{"compound": "α-GaN", "system": "Mn-B pair (Mn_Ga–B_Ga), charge +2, spin 1, about Cs symmetry, nucleus: Ga with 4 N at 1.94 to 2.02 Å, 3.18 Å from the atom with the most spin, mean of 2 alike", "method": "PBEsol on HSE06 geometries", "⁶⁹Ga quadrupole coupling constant [MHz]": 17.3, "net spin within the atom's Voronoi cell [electrons]": 0.008}